{"formula": "Li2CdGeTe4", "sg": "I-42m", "xc": "PBEsol", "mean electron effective mass [electron masses]": 0.21}